First-principles data

V2Ti4C3N3 (space group P3m1, #156) by HSE06 -> net magnetization 0.21 μB per atom
HfVO4 (space group I-4m2) by PBEsol -> volume per atom 12.2 A^3/atom
Hg3HfSe2Br6 (space group P21/c, #14), strained +2.25% in shear between [100] and [010] by PBEsol (remark: doubtful) -> electron effective mass 0.40 m0
C7H6FN3O4S2 (space group P1), +2.4% biaxial strain in the (001) plane by B1WC -> calculated bandgap 4.70 eV
RbLiGeF6 (space group P312, #149) by SevenNet-l3i5 (machine-learned potential) -> polycrystalline shear modulus in the Voigt-Reuss-Hill approximation 14.04 GPa, Hill-averaged Young's modulus 36.22 GPa, elastic stiffness coefficient c11 52.18 GPa, elastic stiffness coefficient c12 21.66 GPa, elastic stiffness coefficient c13 17.00 GPa, elastic stiffness coefficient c33 44.31 GPa
Y3PSb2 (space group P-3m1, #164), +1.5% biaxial strain parallel to (0001) by HSE06 -> volume per atom 27.6 A^3/atom
V4HfSiN2 (space group P-6m2, #187) by PBEsol -> DOS within ~0.2 eV of EF 0.868 states/eV per atom
NpAlGa (space group P6/mmm, #191), +3.6% biaxial strain parallel to (0001) by PBEsol+SOC -> DOS within ~0.4 eV of EF 1.354 states/eV per atom, largest atomic spin magnetic moment 3.314 μB, maximum magnitude of the site-projected orbital moment 2.465 μB